DFT results

Compound	System	Theory	Remark	d(Rh–Cl) at the transition state for the bond being cleaved [Å]	net Bader charge of the adsorbate at the transition state [e]	E_ZPE(TS) − E_ZPE(IS) [eV]
RhCl₃(a) → RhCl₂(a) + Cl(a) on the Rh(111) surface with a preadsorbed boron density of 23.8 atoms/nm²	lateral cell area: 1.01 nm²	rev-vdW-DF2	the layer has a lower arrangement that the search missed; the saddle has no imaginary mode on a rigid slab; the surface itself rearranges; counts from the reactant's rearranged layer; the saddle is mainly another motion than the bond's breaking	2.82	-1.69	0.00